Relaxed structures from a DFT study of COOH adsorbed on Mo(321) precovered with 2.4 (Cp) per nm²

They can include metastable forms and reference structures, such as a clean host or a free molecule. Learned potentials proposed many of the starting structures, and made any amorphous part.

A slab (C21H21Mo99O2), relaxed in rev-vdW-DF2 with the first 45 atoms held:
143
Lattice="13.6343 0 0 -5.9991 12.2436 0 0 0 25" pbc="T T F"
Mo 0 0 6
Mo 2.363 1.36 6
Mo 4.727 2.721 6
Mo 7.09 4.081 6
Mo 9.453 5.442 6
Mo -1.818 6.802 6
Mo 0.545 8.162 6
Mo 2.909 9.523 6
Mo 5.272 10.883 6
Mo 9.271 0.291 6.841
Mo 11.635 1.652 6.841
Mo 0.364 3.012 6.841
Mo 2.727 4.373 6.841
Mo 5.09 5.733 6.841
Mo 7.453 7.093 6.841
Mo -3.818 8.454 6.841
Mo -1.454 9.814 6.841
Mo 0.909 11.175 6.841
Mo 4.908 0.583 7.683
Mo 7.272 1.943 7.683
Mo 9.635 3.304 7.683
Mo -1.636 4.664 7.683
Mo 0.727 6.025 7.683
Mo 3.09 7.385 7.683
Mo 5.454 8.745 7.683
Mo 7.817 10.106 7.683
Mo -3.454 11.466 7.683
Mo 0.545 0.875 8.525
Mo 2.909 2.235 8.525
Mo 5.272 3.595 8.525
Mo 7.635 4.956 8.525
Mo 9.998 6.316 8.525
Mo -1.272 7.677 8.525
Mo 1.091 9.037 8.525
Mo 3.454 10.397 8.525
Mo 5.817 11.758 8.525
Mo 9.817 1.166 9.366
Mo 12.18 2.526 9.366
Mo 0.909 3.887 9.366
Mo 3.272 5.247 9.366
Mo 5.636 6.608 9.366
Mo 7.999 7.968 9.366
Mo -3.272 9.328 9.366
Mo -0.909 10.689 9.366
Mo 1.454 12.049 9.366
Mo 3.075 0.105 10.235
Mo 5.448 1.468 10.201
Mo 7.807 2.836 10.213
Mo 10.18 4.19 10.217
Mo -1.088 5.548 10.222
Mo 1.281 6.918 10.209
Mo 3.645 8.285 10.217
Mo 6.006 9.647 10.222
Mo -5.278 11.001 10.251
Mo 5.822 4.478 11.019
Mo -0.702 8.566 11.032
Mo 12.388 0.415 11.07
Mo 1.087 1.772 11.051
Mo 3.479 3.133 11.064
Mo 8.197 5.852 11.056
Mo -3.055 7.21 11.056
Mo 1.663 9.941 11.069
Mo 4.02 11.306 11.088
Mo 7.972 0.708 11.865
Mo 10.354 2.067 11.885
Mo -0.931 3.422 11.904
Mo 1.456 4.774 11.86
Mo 3.832 6.138 11.904
Mo 6.179 7.515 11.889
Mo 8.55 8.844 11.854
Mo -2.706 10.189 11.874
Mo -0.36 11.578 11.863
Mo 3.658 0.985 12.718
Mo 1.842 7.778 12.735
Mo 5.996 2.374 12.775
Mo 8.399 3.699 12.76
Mo 10.746 5.055 12.773
Mo -0.499 6.428 12.755
Mo 4.186 9.142 12.789
Mo -4.681 11.887 12.849
Mo 6.596 10.485 12.88
Mo 8.736 6.701 13.44
Mo 12.822 1.254 13.454
Mo 1.633 2.695 13.505
Mo 6.35 5.415 13.521
Mo -2.565 8.029 13.482
Mo -0.196 9.478 13.533
Mo 4.443 12.201 13.454
Mo 3.972 3.97 13.569
Mo 2.125 10.78 13.583
Mo 8.532 1.584 14.213
Mo 6.176 0.248 14.29
Mo -0.317 4.223 14.289
Mo 2.032 5.686 14.281
Mo 4.294 7.091 14.291
Mo 6.765 8.341 14.323
Mo -4.411 9.541 14.289
Mo -2.091 11.002 14.3
Mo 10.851 2.915 14.5
C 7.534 11.823 14.896
H 13.023 0.53 15.318
C 6.696 10.588 15.265
C 6.263 6.055 15.527
C -4.755 11.607 15.501
C 2.812 2.98 15.552
C 0.951 9.818 15.613
H 1.931 0.194 15.684
H 5.716 10.816 15.715
H 3.35 2.067 15.822
C 1.335 3.066 15.781
C -0.533 9.894 15.818
C 3.382 4.291 15.91
O 5.722 7.224 15.924
H 1.484 8.903 15.879
H 9.206 4.987 16.008
C 1.506 11.132 15.966
C 7.629 9.701 16.056
C 9.853 4.141 16.221
H 4.417 4.416 16.232
C 1.064 4.474 16.219
C -0.822 11.307 16.232
H 0.872 2.225 16.31
C 9.444 2.765 16.347
H 6.921 4.454 16.254
H -1.017 9.06 16.336
C -4.766 10.417 16.3
H 2.544 11.268 16.28
C 2.337 5.15 16.413
C 0.449 11.999 16.432
H 8.399 2.421 16.45
C 11.252 4.208 16.469
H -1.815 5.137 16.513
O 6.607 5.309 16.622
C 10.609 2.003 16.71
C 11.713 2.885 16.778
H 7.271 8.983 16.801
H 10.633 0.935 16.914
H 0.236 4.734 16.884
H -1.676 11.558 16.877
H 6.589 0.604 17.103
H -0.916 2.606 17.076
H 2.497 5.99 17.091
H -4.054 10.182 17.092

A slab (C21H21Mo99O2), relaxed in rev-vdW-DF2 with the first 45 atoms held:
143
Lattice="13.6343 0 0 -5.9991 12.2436 0 0 0 25" pbc="T T F"
Mo 0 0 6
Mo 2.363 1.36 6
Mo 4.727 2.721 6
Mo 7.09 4.081 6
Mo 9.453 5.442 6
Mo -1.818 6.802 6
Mo 0.545 8.162 6
Mo 2.909 9.523 6
Mo 5.272 10.883 6
Mo 9.271 0.291 6.841
Mo 11.635 1.652 6.841
Mo 0.364 3.012 6.841
Mo 2.727 4.373 6.841
Mo 5.09 5.733 6.841
Mo 7.453 7.093 6.841
Mo -3.818 8.454 6.841
Mo -1.454 9.814 6.841
Mo 0.909 11.175 6.841
Mo 4.908 0.583 7.683
Mo 7.272 1.943 7.683
Mo 9.635 3.304 7.683
Mo -1.636 4.664 7.683
Mo 0.727 6.025 7.683
Mo 3.09 7.385 7.683
Mo 5.454 8.745 7.683
Mo 7.817 10.106 7.683
Mo -3.454 11.466 7.683
Mo 0.545 0.875 8.525
Mo 2.909 2.235 8.525
Mo 5.272 3.595 8.525
Mo 7.635 4.956 8.525
Mo 9.998 6.316 8.525
Mo -1.272 7.677 8.525
Mo 1.091 9.037 8.525
Mo 3.454 10.397 8.525
Mo 5.817 11.758 8.525
Mo 9.817 1.166 9.366
Mo 12.18 2.526 9.366
Mo 0.909 3.887 9.366
Mo 3.272 5.247 9.366
Mo 5.636 6.608 9.366
Mo 7.999 7.968 9.366
Mo -3.272 9.328 9.366
Mo -0.909 10.689 9.366
Mo 1.454 12.049 9.366
Mo 3.084 0.125 10.22
Mo 5.461 1.466 10.225
Mo 7.816 2.831 10.226
Mo 10.174 4.197 10.217
Mo -1.097 5.565 10.216
Mo 1.277 6.918 10.22
Mo 3.648 8.273 10.228
Mo 6 9.633 10.229
Mo -5.272 11.003 10.207
Mo 5.841 4.477 11.003
Mo 4.019 11.294 11.032
Mo 12.386 0.41 11.062
Mo 1.107 1.781 11.081
Mo 3.479 3.145 11.07
Mo 8.197 5.844 11.051
Mo -3.069 7.217 11.064
Mo -0.717 8.587 11.073
Mo 1.675 9.939 11.071
Mo 7.993 0.681 11.928
Mo 10.362 2.048 11.865
Mo -0.927 3.416 11.876
Mo 1.444 4.785 11.873
Mo 3.809 6.128 11.93
Mo 6.192 7.478 11.912
Mo 8.544 8.849 11.864
Mo -2.74 10.231 11.864
Mo -0.362 11.586 11.88
Mo 10.732 5.055 12.745
Mo 1.821 7.785 12.749
Mo 6.58 10.482 12.738
Mo 3.686 0.976 12.758
Mo 6.03 2.35 12.762
Mo 8.378 3.713 12.778
Mo -0.511 6.419 12.764
Mo 4.232 9.136 12.786
Mo -4.735 11.868 12.795
Mo 3.956 3.971 13.433
Mo 2.147 10.768 13.445
Mo 1.614 2.667 13.451
Mo 6.356 5.36 13.492
Mo -2.57 8.079 13.542
Mo -0.197 9.479 13.451
Mo 4.549 12.171 13.519
Mo 12.873 1.246 13.568
Mo 8.739 6.764 13.575
Mo -0.36 4.281 14.207
Mo -2.167 11.11 14.187
Mo 8.608 1.5 14.306
Mo 10.913 2.94 14.282
Mo 4.26 7.025 14.276
Mo -4.551 9.759 14.29
Mo 6.827 8.244 14.393
Mo 6.14 0.19 14.494
Mo 1.925 5.614 14.476
C 5.974 5.81 15.502
C 11.773 0.259 15.556
C 10.055 7.208 15.599
C 10.295 0.327 15.796
H 6.315 11.59 15.815
C 12.331 1.577 15.911
H -3.018 6.31 15.867
O 5.728 7.062 15.909
C 8.586 7.241 15.862
C -3.056 8.547 15.918
H 0.696 7.873 16.046
H 4.569 2.25 16.053
C 5.197 1.384 16.248
H -0.265 1.706 16.226
C 10.01 1.728 16.241
H 6.219 4.085 16.167
C 1.182 6.92 16.235
H -2.017 8.722 16.208
C 4.72 0.029 16.34
C 8.256 8.64 16.278
H 3.848 11.719 16.318
C 11.275 2.427 16.413
H -0.562 5.509 16.416
C 0.526 5.65 16.362
H 8.156 6.4 16.41
C 2.587 6.71 16.428
C -4.13 9.381 16.419
H -2.344 12 16.42
C 6.603 1.371 16.492
H 7.232 2.253 16.601
O 6.025 4.958 16.572
H 3.327 7.506 16.57
C 1.529 4.669 16.665
C 2.792 5.311 16.697
C -0.156 11.441 16.678
C 6.995 0.015 16.757
H 9.197 1.971 16.931
H 1.352 3.612 16.855
H 3.745 4.849 16.935
H 7.412 8.864 16.939
H -0.185 10.369 16.86
H 1.99 11.918 17.03
H 11.422 3.269 17.091
H -3.995 10.242 17.075

A slab (C21H21Mo99O2), relaxed in rev-vdW-DF2 with the first 45 atoms held:
143
Lattice="13.6343 0 0 -5.9991 12.2436 0 0 0 25" pbc="T T F"
Mo 0 0 6
Mo 2.363 1.36 6
Mo 4.727 2.721 6
Mo 7.09 4.081 6
Mo 9.453 5.442 6
Mo -1.818 6.802 6
Mo 0.545 8.162 6
Mo 2.909 9.523 6
Mo 5.272 10.883 6
Mo 9.271 0.291 6.841
Mo 11.635 1.652 6.841
Mo 0.364 3.012 6.841
Mo 2.727 4.373 6.841
Mo 5.09 5.733 6.841
Mo 7.453 7.093 6.841
Mo -3.818 8.454 6.841
Mo -1.454 9.814 6.841
Mo 0.909 11.175 6.841
Mo 4.908 0.583 7.683
Mo 7.272 1.943 7.683
Mo 9.635 3.304 7.683
Mo -1.636 4.664 7.683
Mo 0.727 6.025 7.683
Mo 3.09 7.385 7.683
Mo 5.454 8.745 7.683
Mo 7.817 10.106 7.683
Mo -3.454 11.466 7.683
Mo 0.545 0.875 8.525
Mo 2.909 2.235 8.525
Mo 5.272 3.595 8.525
Mo 7.635 4.956 8.525
Mo 9.998 6.316 8.525
Mo -1.272 7.677 8.525
Mo 1.091 9.037 8.525
Mo 3.454 10.397 8.525
Mo 5.817 11.758 8.525
Mo 9.817 1.166 9.366
Mo 12.18 2.526 9.366
Mo 0.909 3.887 9.366
Mo 3.272 5.247 9.366
Mo 5.636 6.608 9.366
Mo 7.999 7.968 9.366
Mo -3.272 9.328 9.366
Mo -0.909 10.689 9.366
Mo 1.454 12.049 9.366
Mo 3.077 0.107 10.227
Mo 5.445 1.466 10.205
Mo 7.811 2.836 10.209
Mo 10.179 4.189 10.215
Mo -1.087 5.555 10.223
Mo 1.284 6.915 10.224
Mo 3.647 8.284 10.226
Mo 6.006 9.645 10.226
Mo -5.278 11.005 10.252
Mo 5.839 4.484 10.998
Mo -0.705 8.574 11.037
Mo 12.388 0.417 11.068
Mo 1.098 1.785 11.081
Mo 3.485 3.142 11.066
Mo 8.2 5.856 11.052
Mo -3.054 7.214 11.059
Mo 1.663 9.936 11.072
Mo 4.021 11.3 11.087
Mo 7.975 0.7 11.865
Mo 10.356 2.061 11.89
Mo -0.949 3.424 11.896
Mo 1.447 4.777 11.89
Mo 3.814 6.126 11.93
Mo 6.176 7.514 11.89
Mo 8.549 8.841 11.854
Mo -2.708 10.198 11.881
Mo -0.366 11.581 11.864
Mo 1.832 7.766 12.74
Mo 3.65 0.994 12.751
Mo 6.011 2.374 12.757
Mo 8.402 3.692 12.761
Mo 10.713 5.069 12.767
Mo -0.483 6.42 12.76
Mo 4.183 9.128 12.801
Mo -4.684 11.872 12.837
Mo 6.594 10.482 12.887
Mo 1.623 2.672 13.445
Mo 8.732 6.694 13.446
Mo 4.457 12.188 13.447
Mo 12.852 1.246 13.475
Mo 3.97 3.965 13.457
Mo 6.355 5.392 13.496
Mo -2.564 8.039 13.484
Mo -0.196 9.492 13.535
Mo 2.131 10.786 13.576
Mo 8.528 1.569 14.218
Mo -0.375 4.237 14.197
Mo 6.159 0.275 14.278
Mo 4.306 7.035 14.297
Mo 6.772 8.336 14.323
Mo -4.408 9.529 14.301
Mo -2.108 11.026 14.31
Mo 10.837 2.881 14.486
Mo 1.993 5.574 14.488
C 7.572 11.806 14.91
H 13.089 0.526 15.332
C 6.717 10.581 15.279
C 6.268 5.992 15.508
C -4.725 11.576 15.535
C 1.001 9.919 15.593
H 1.97 0.161 15.706
H 5.736 10.816 15.722
C -0.49 9.935 15.81
O 5.806 7.184 15.921
H 1.576 9.042 15.883
C 1.509 11.248 15.97
H 9.043 4.734 16.132
C 7.635 9.686 16.077
H 6.757 4.316 16.195
C -0.825 11.337 16.228
C 9.802 3.976 16.294
C -4.759 10.391 16.333
H 2.539 11.411 16.294
C 9.582 2.558 16.41
C 1.252 6.593 16.423
C 2.684 6.695 16.445
H 0.537 7.407 16.396
H -0.943 9.097 16.351
C 0.42 12.069 16.435
C 11.19 4.221 16.453
H -2.009 5.218 16.455
C 0.912 5.206 16.525
H 8.6 2.083 16.578
C 2.131 4.458 16.617
O 6.547 5.193 16.586
C 3.215 5.367 16.582
H 3.252 7.626 16.551
C 10.858 1.944 16.667
C 11.844 2.965 16.687
H 2.214 3.379 16.724
H 4.26 5.103 16.715
H 11.031 0.886 16.847
H -0.078 4.826 16.754
H 7.266 8.966 16.815
H -0.736 2.803 16.904
H -1.688 11.562 16.871
H 6.523 0.693 17.087
H -4.044 10.133 17.115

A slab (C21H21Mo99O2), relaxed in rev-vdW-DF2 with the first 45 atoms held:
143
Lattice="13.6343 0 0 -5.9991 12.2436 0 0 0 25" pbc="T T F"
Mo 0 0 6
Mo 2.363 1.36 6
Mo 4.727 2.721 6
Mo 7.09 4.081 6
Mo 9.453 5.442 6
Mo -1.818 6.802 6
Mo 0.545 8.162 6
Mo 2.909 9.523 6
Mo 5.272 10.883 6
Mo 9.271 0.291 6.841
Mo 11.635 1.652 6.841
Mo 0.364 3.012 6.841
Mo 2.727 4.373 6.841
Mo 5.09 5.733 6.841
Mo 7.453 7.093 6.841
Mo -3.818 8.454 6.841
Mo -1.454 9.814 6.841
Mo 0.909 11.175 6.841
Mo 4.908 0.583 7.683
Mo 7.272 1.943 7.683
Mo 9.635 3.304 7.683
Mo -1.636 4.664 7.683
Mo 0.727 6.025 7.683
Mo 3.09 7.385 7.683
Mo 5.454 8.745 7.683
Mo 7.817 10.106 7.683
Mo -3.454 11.466 7.683
Mo 0.545 0.875 8.525
Mo 2.909 2.235 8.525
Mo 5.272 3.595 8.525
Mo 7.635 4.956 8.525
Mo 9.998 6.316 8.525
Mo -1.272 7.677 8.525
Mo 1.091 9.037 8.525
Mo 3.454 10.397 8.525
Mo 5.817 11.758 8.525
Mo 9.817 1.166 9.366
Mo 12.18 2.526 9.366
Mo 0.909 3.887 9.366
Mo 3.272 5.247 9.366
Mo 5.636 6.608 9.366
Mo 7.999 7.968 9.366
Mo -3.272 9.328 9.366
Mo -0.909 10.689 9.366
Mo 1.454 12.049 9.366
Mo 3.089 0.121 10.223
Mo 5.455 1.463 10.176
Mo 7.808 2.827 10.221
Mo 10.178 4.202 10.214
Mo -1.093 5.559 10.223
Mo 1.27 6.918 10.229
Mo 3.634 8.28 10.215
Mo 5.991 9.643 10.211
Mo -5.266 10.999 10.216
Mo -0.71 8.589 11.047
Mo 4.014 11.295 11.033
Mo 12.383 0.414 11.07
Mo 1.104 1.771 11.082
Mo 3.493 3.128 11.065
Mo 5.847 4.508 11.052
Mo 8.202 5.859 11.057
Mo -3.07 7.218 11.083
Mo 1.642 9.942 11.088
Mo 7.993 0.679 11.908
Mo 10.371 2.044 11.861
Mo -0.913 3.425 11.899
Mo 1.463 4.78 11.877
Mo 3.805 6.135 11.906
Mo 6.198 7.495 11.868
Mo 8.536 8.865 11.86
Mo -2.728 10.214 11.911
Mo -0.384 11.609 11.875
Mo 8.424 3.72 12.743
Mo 1.814 7.782 12.743
Mo 6.572 10.507 12.74
Mo 3.678 0.975 12.774
Mo 6.032 2.354 12.808
Mo 10.732 5.055 12.773
Mo -0.497 6.418 12.777
Mo 4.201 9.157 12.751
Mo -4.72 11.857 12.801
Mo 1.611 2.619 13.44
Mo 3.928 3.963 13.444
Mo 6.345 5.333 13.444
Mo -2.548 8.064 13.445
Mo 2.177 10.812 13.475
Mo 4.526 12.182 13.532
Mo 12.86 1.224 13.585
Mo 8.691 6.737 13.594
Mo -0.214 9.457 13.585
Mo -0.338 4.264 14.209
Mo 4.372 7.002 14.194
Mo 8.6 1.582 14.335
Mo 10.918 2.94 14.295
Mo 6.675 8.358 14.282
Mo -4.589 9.663 14.309
Mo -2.189 11.095 14.312
Mo 6.168 0.097 14.408
Mo 2.016 5.509 14.486
C 6.565 2.799 14.772
O 6.44 4.08 15.453
C 11.65 0.271 15.59
O 6.904 1.845 15.66
C -3.661 7.614 15.683
C 10.17 0.433 15.825
C 9.049 6.484 15.783
H -2.578 7.412 15.768
H 0.453 8.118 15.837
C 0.217 9.173 15.773
H 2.261 10.087 15.813
C 1.172 10.267 15.774
C 12.281 1.558 15.928
H 6.138 11.58 15.879
H 9.359 5.459 15.992
H 7.181 4.165 16.095
C 7.759 7.056 16.073
C -1.065 9.749 16.055
H -0.305 1.63 16.231
C 9.973 1.853 16.267
H 3.649 3.592 16.277
C 3.01 4.476 16.305
C 3.463 5.845 16.304
C 7.899 8.491 16.323
C -4.298 8.822 16.269
C 0.543 11.447 16.349
C 11.28 2.476 16.429
H 4.522 6.156 16.366
H 6.911 6.473 16.43
H -1.898 9.164 16.427
C -0.897 11.174 16.37
H 3.67 11.875 16.378
C 1.596 4.498 16.557
C 2.336 6.692 16.565
H 0.972 3.624 16.749
C 1.191 5.864 16.706
H 2.375 7.772 16.678
H 9.149 2.142 16.927
H 0.181 6.204 16.927
H 7.205 9.027 16.978
H -3.827 9.44 17.039
H -1.585 11.709 17.03
H 1.043 12.165 16.999
H 11.481 3.314 17.098
